According to HSE06 hybrid DFT, an N vacancy near the interface of SiO2 on Si3N4 (model 2) (site in the amorphous Si$_3$N$_4$ film, 4.9 Å off interface 2, CN = 3 (Si)) (remark: one site in one model; a metastable level; the glass itself may hold the carrier; the carrier is trapped on other atoms nearby; its rebonding leaves an atom further out short of a bond; this method missed its lab check) has a +2/+1 trap level above the valence band edge of amorphous Si$_3$N$_4$ of 0.92 eV, an E$_{CBM}$(a-Si$_3$N$_4$) − ε(+2/+1) of 3.52 eV, a +2/+1 trap level above the valence band edge of amorphous SiO$_2$ of 3.53 eV and an E$_{CBM}$(a-SiO$_2$) − ε(+2/+1) of 3.94 eV.